Crystal	Symmetry	Case	Functional	Remark	Energy of substitution [eV]
FeGa3 (iron trigallide)	P42/mnm	Fe-site Bi, 1 out of 8	SevenNet-l3i5 (machine-learned potential)	-	3.05
rock-salt zirconium nitride	Fm-3m	Zr-site Sb, 1 out of 16	HSE	-	7.39
Hg3Zn3SeTe5	Pm	Au substituting for Hg (site 3 of 3), 1 in 6	PBEsol+D3(BJ)	doubtful: it includes the strain energy of another functional's geometry	1.00
Ti4AgIn3	Fmmm	In-site Al (next to 4 Ag and 8 Ti), 1 out of 12	r²SCAN	-	-0.16
Al7P5As2	R3m	As-site Ge (site 1 of 2), 1 out of 8	optB88-vdW	doubtful: it includes the strain energy of another functional's geometry	1.73
Sc3GaAl4N8	Cm	Sr substituting for Sc (site 1 of 3), 1 in 6	vdW-DF-cx	doubtful: it includes the strain energy of another functional's geometry	4.84
MgS (magnesium sulfide)	Pmmn	Mg-site Bi (site 2 of 2), 1 out of 24	r²SCAN	-	3.93
TaPd2	Immm	Ta-site Ag, 1 out of 9	PET-OMAD-S (machine-learned potential)	-	1.39
Rb3KAu2Sb2	Pm	Rb-site Cs (site 1 of 3), 1 out of 12	optB86b-vdW	doubtful: it includes the strain energy of another functional's geometry	-0.06
CoPt3	Pm-3m	Co-site Pd, 1 out of 8	BEEF-vdW	doubtful: it includes the strain energy of another functional's geometry	0.02
Pd2SbTe3	P-3	Sb-site Bi, 1 out of 6	HSE	-	-0.02
La2Zn3Ga4Sn	C222	Ga-site Al (site 2 of 3), 1 out of 12	r2SCAN+SOC	-	0.18
Ti3InS6	R-3	In-site Sc, 1 out of 4	r²SCAN	doubtful	-2.92
WRh3	P63/mmc	W-site Ru, 1 out of 6	PET-OMat-S (machine-learned potential)	-	1.66
MoAgCl6	R-3	Mo-site Nb, 1 out of 4	BEEF-vdW	doubtful: it includes the strain energy of another functional's geometry	-2.71
Mo4S4Se3Te	P1	S-site As (site 1 of 4), 1 out of 8	optPBE-vdW	-	1.67
SrSnO3 (strontium stannate)	Imma	Sr-site K, 1 out of 6	GGA-PBEsol	-	4.67
BaBiO3 (barium bismuthate)	R3	Bi-site P (site 2 of 2), 1 out of 8	WC	doubtful: it includes the strain energy of another functional's geometry	-3.02
Hf3TiTe8	-	Te-site Bi (next to 3 Hf) in a sheet, 1 out of 24	r2SCAN+SOC	doubtful: it includes the strain energy of another functional's geometry	1.79
BeHg3Te4	Amm2	Te-site Bi (next to 1 Be and 3 Hg), 1 out of 16	SevenNet-l3i5 (machine-learned potential)	-	0.85
Sr2NiSi3	Pmm2	Ni-site Cu, 1 out of 4	rev-vdW-DF2	doubtful: it includes the strain energy of another functional's geometry	0.33
Ge3Si2C	P3m1	Si-site Al (site 1 of 2), 1 out of 18	PET-OMat-S (machine-learned potential)	-	0.61
Fe3Al	Fm-3m	Mo substituting for Al, 1 in 8	GGA-PBEsol	doubtful	0.74
CoPtNi2Al4	P4mm	Co-site Mn, 1 out of 4	MS-B86bl	doubtful: it includes the strain energy of another functional's geometry	0.83